Compound & Case & Theory & Remark & Result \\
\hline
Mn(MeCp)(CO)3 adsorbed on α-cristobalite SiO2(101) with 4.9 single silanols per nm² & coverage 0.61 per nm², intact & r2SCAN+rVV10 & - & deformation energy of the substrate 0.08 eV; molecular deformation energy on adsorption 0.01 eV; interaction energy (E_int) of the distorted fragments, adsorbate and surface -0.84 eV; non-local van der Waals contribution to the adsorption energy -0.41 eV \\
pyridine adsorbed on bare Cu2O(111) & coverage 0.81 per nm², intact & r2SCAN+rVV10 & - & deformation energy of the substrate 0.49 eV; molecular deformation energy on adsorption 0.03 eV; interaction energy (E_int) of the distorted fragments, adsorbate and surface -2.34 eV; non-local van der Waals contribution to the adsorption energy -0.31 eV \\
H₂Se on clean Mo(110) & coverage 0.89 per nm², intact & r2SCAN+rVV10 & at best metastable, as a reacted form is lower in r2SCAN+rVV10 & deformation energy of the substrate 0.09 eV; molecular deformation energy on adsorption 0.03 eV; interaction energy (E_int) of the distorted fragments, adsorbate and surface -1.32 eV; non-local van der Waals contribution to the adsorption energy -0.26 eV; ΔE_ZPE on adsorption 0.05 eV; highest harmonic vibrational frequency of the adsorbate 2139 cm-1 \\
benzotriazole adsorbed on bare RuAl(110) & coverage 1.00 per nm², intact & r2SCAN+rVV10 & - & deformation energy of the substrate 0.53 eV; molecular deformation energy on adsorption 1.56 eV; interaction energy (E_int) of the distorted fragments, adsorbate and surface -4.81 eV; non-local van der Waals contribution to the adsorption energy -0.78 eV \\
AlMe3 adsorbed on aminated monoclinic HfO2(001), with 3.8 bridging NH2 and 3.8 bridging OH per nm² & coverage 0.95 per nm², intact & r2SCAN+rVV10 & the surface is metastable, as it has a lower form & deformation energy of the substrate 0.26 eV; molecular deformation energy on adsorption 0.61 eV; interaction energy (E_int) of the distorted fragments, adsorbate and surface -2.50 eV; non-local van der Waals contribution to the adsorption energy -0.44 eV \\
AsH2(tBu) adsorbed on hydroxylated α-Al2O3(0001), with 15.3 bridging OH per nm² & coverage 0.73 per nm², intact & r2SCAN+rVV10 & - & deformation energy of the substrate 0.02 eV; molecular deformation energy on adsorption 0.01 eV; interaction energy (E_int) of the distorted fragments, adsorbate and surface -0.54 eV; non-local van der Waals contribution to the adsorption energy -0.30 eV \\
WF₆ on clean Ta(110) & coverage 0.81 per nm², intact & r2SCAN+rVV10 & at best metastable, as a reacted form is lower in r2SCAN+rVV10 & deformation energy of the substrate 0.36 eV; molecular deformation energy on adsorption 2.69 eV; interaction energy (E_int) of the distorted fragments, adsorbate and surface -5.20 eV; non-local van der Waals contribution to the adsorption energy -0.40 eV \\
SiMe2(NMe2)2 adsorbed on 4H-SiC(0001), with one OH on each top Si atom & coverage 1.02 per nm², intact & r2SCAN+rVV10 & an idealized termination & deformation energy of the substrate 0.15 eV; molecular deformation energy on adsorption 0.13 eV; interaction energy (E_int) of the distorted fragments, adsorbate and surface -0.87 eV; non-local van der Waals contribution to the adsorption energy -0.46 eV \\
H2O adsorbed on Si(111), with one Cl on each top Si atom & coverage 0.87 per nm², intact & r2SCAN+rVV10 & - & deformation energy of the substrate 0.00 eV; molecular deformation energy on adsorption 0.00 eV; interaction energy (E_int) of the distorted fragments, adsorbate and surface -0.14 eV; non-local van der Waals contribution to the adsorption energy -0.06 eV; ΔE_ZPE on adsorption 0.03 eV; highest harmonic vibrational frequency of the adsorbate 3893 cm-1 \\
SiMe2(NMe2)2 adsorbed on bare monoclinic ZrO2(-111) & coverage 0.75 per nm², intact & r2SCAN+rVV10 & - & deformation energy of the substrate 0.31 eV; molecular deformation energy on adsorption 0.75 eV; interaction energy (E_int) of the distorted fragments, adsorbate and surface -2.89 eV; non-local van der Waals contribution to the adsorption energy -0.77 eV \\
Si(nPr)(OMe)3 adsorbed on hydroxylated anatase TiO2(001), with 4.7 terminal OH per nm² & coverage 0.78 per nm², intact & r2SCAN+rVV10 & the real surface's reconstruction is left out & deformation energy of the substrate 1.63 eV; molecular deformation energy on adsorption 3.15 eV; interaction energy (E_int) of the distorted fragments, adsorbate and surface -6.51 eV; non-local van der Waals contribution to the adsorption energy -0.81 eV \\
trisilylamine adsorbed on β-Si3N4(0001) with 6.0 F and 6.0 NH per nm² & coverage 0.67 per nm², intact & r2SCAN+rVV10 & - & deformation energy of the substrate 0.01 eV; molecular deformation energy on adsorption 0.07 eV; interaction energy (E_int) of the distorted fragments, adsorbate and surface -0.59 eV; non-local van der Waals contribution to the adsorption energy -0.36 eV \\
MoO₂Cl₂ adsorbate on a free graphene layer & coverage 0.77 per nm², intact & r2SCAN+rVV10 & - & deformation energy of the substrate 0.00 eV; molecular deformation energy on adsorption 0.00 eV; interaction energy (E_int) of the distorted fragments, adsorbate and surface -0.39 eV; non-local van der Waals contribution to the adsorption energy -0.26 eV; ΔE_ZPE on adsorption 0.01 eV; highest harmonic vibrational frequency of the adsorbate 1025 cm-1 \\
atomic F adsorbed on Ru(0001), with a quarter layer of O in hcp hollows (2×2) & coverage 0.99 per nm² & r2SCAN+rVV10 & - & deformation energy of the substrate 0.03 eV; interaction energy (E_int) of the distorted fragments, adsorbate and surface -4.11 eV; non-local van der Waals contribution to the adsorption energy -0.10 eV; ΔE_ZPE on adsorption 0.05 eV; highest harmonic vibrational frequency of the adsorbate 556 cm-1 \\
SiMe3(NMe2) adsorbed on Si0.5Ge0.5(100)-(2×1), with one Cl on each dimer atom & coverage 0.82 per nm², intact & r2SCAN+rVV10 & one random arrangement of the alloy & deformation energy of the substrate 0.00 eV; molecular deformation energy on adsorption 0.00 eV; interaction energy (E_int) of the distorted fragments, adsorbate and surface -0.49 eV; non-local van der Waals contribution to the adsorption energy -0.32 eV \\
SiMe2(OMe)2 adsorbed on bare Cu(111) & coverage 1.14 per nm², intact & r2SCAN+rVV10 & - & deformation energy of the substrate 0.06 eV; molecular deformation energy on adsorption 0.20 eV; interaction energy (E_int) of the distorted fragments, adsorbate and surface -1.09 eV; non-local van der Waals contribution to the adsorption energy -0.57 eV \\
Hf(OEt)4 adsorbed on W(110), with half a layer of O in threefold hollows (2×1) & coverage 0.59 per nm², intact & r2SCAN+rVV10 & - & deformation energy of the substrate 0.93 eV; molecular deformation energy on adsorption 2.14 eV; interaction energy (E_int) of the distorted fragments, adsorbate and surface -5.96 eV; non-local van der Waals contribution to the adsorption energy -1.22 eV \\
SiMe3(OMe) adsorbed on bare TiN(100) & coverage 0.86 per nm², intact & r2SCAN+rVV10 & - & deformation energy of the substrate 0.07 eV; molecular deformation energy on adsorption 0.14 eV; interaction energy (E_int) of the distorted fragments, adsorbate and surface -1.24 eV; non-local van der Waals contribution to the adsorption energy -0.53 eV \\
N₂H₄/wurtzite ZnO(101̄0) adsorption system, fluorinated surface with 11.9 fluorine atoms/nm² & coverage 0.75 per nm², intact & r2SCAN+rVV10 & the surface is metastable, as it has a lower form; a bond of the surface opens & deformation energy of the substrate 1.10 eV; molecular deformation energy on adsorption 0.03 eV; interaction energy (E_int) of the distorted fragments, adsorbate and surface -3.19 eV; non-local van der Waals contribution to the adsorption energy -0.30 eV; ΔE_ZPE on adsorption 0.15 eV; highest harmonic vibrational frequency of the adsorbate 3494 cm-1 \\
H₂ on clean Ir(111) & coverage 0.98 per nm², intact & r2SCAN+rVV10 & at best metastable, as a reacted form is lower in r2SCAN+rVV10 & deformation energy of the substrate 0.00 eV; molecular deformation energy on adsorption 0.00 eV; interaction energy (E_int) of the distorted fragments, adsorbate and surface -0.06 eV; non-local van der Waals contribution to the adsorption energy -0.04 eV; ΔE_ZPE on adsorption 0.02 eV; highest harmonic vibrational frequency of the adsorbate 4341 cm-1 \\
H₂O on clean Al(111) & coverage 0.91 per nm², intact & r2SCAN+rVV10 & - & deformation energy of the substrate 0.05 eV; molecular deformation energy on adsorption 0.01 eV; interaction energy (E_int) of the distorted fragments, adsorbate and surface -0.48 eV; non-local van der Waals contribution to the adsorption energy -0.10 eV; ΔE_ZPE on adsorption 0.07 eV; highest harmonic vibrational frequency of the adsorbate 3714 cm-1 \\
tricarbonyl(2,3-dimethylbutadiene)ruthenium adsorbed on bare monoclinic WO3(001) & coverage 0.92 per nm², intact & r2SCAN+rVV10 & - & deformation energy of the substrate 0.11 eV; molecular deformation energy on adsorption 0.05 eV; interaction energy (E_int) of the distorted fragments, adsorbate and surface -1.22 eV; non-local van der Waals contribution to the adsorption energy -0.58 eV \\
HfCl₄ adsorption on OH- and H-covered Ge(100)-2×1, one OH and one H per dimer, all OH on the same side of the row & coverage 0.78 per nm², intact & r2SCAN+rVV10 & at best metastable, as a reacted form is lower in r2SCAN+rVV10 & deformation energy of the substrate 0.46 eV; molecular deformation energy on adsorption 0.88 eV; interaction energy (E_int) of the distorted fragments, adsorbate and surface -3.00 eV; non-local van der Waals contribution to the adsorption energy -0.44 eV; ΔE_ZPE on adsorption 0.02 eV; highest harmonic vibrational frequency of the adsorbate 358 cm-1 \\
AlHMe2 adsorbed on a free monolayer of MoS2 & coverage 0.72 per nm², intact & r2SCAN+rVV10 & - & deformation energy of the substrate 0.01 eV; molecular deformation energy on adsorption 0.10 eV; interaction energy (E_int) of the distorted fragments, adsorbate and surface -0.69 eV; non-local van der Waals contribution to the adsorption energy -0.29 eV \\